Formula & Case & Functional & Remark & Nuclear quadrupole coupling constant C_Q of ¹⁷O [MHz] \\
\hline
low-density non-crystalline InGaZnO₄ (mass density 5.24 g/cm³) & O atom (bonded to 1 In, 1 Ga and 2 Zn at 1.80 to 2.34 Å), no defects, quench #5 & LAK on r2SCAN geometries & such values missed their lab check; a learned potential made the glass; the sign means little, as η is near 1 & -3.10 \\